DFT results

compound  system  method  remark  size of the largest atomic moment that opposes the main one (in its PAW sphere) [μB]  size of the largest atomic moment (in its PAW sphere) [μB]
one Xe atom on free-standing graphene with a six-atom hole (one ring)  in its physisorption well  HSE06-D3(BJ) on r2SCAN+rVV10 geometries  -  0.58  0.58
one Ne atom on a free-standing trigonal prismatic (1H) MoSe₂ monolayer with one top-plane Se atom removed  saddle-point configuration for penetration  rev-vdW-DF2 on r2SCAN+rVV10 geometries  bonds of the sheet break open; new bonds form within the sheet  0.09  0.09
single H₂S molecule + free-standing graphene with a 6-atom, single-hexagon pore  physisorbed  rev-vdW-DF2 on r2SCAN+rVV10 geometries  the molecule can also react with the sheet  0.51  0.51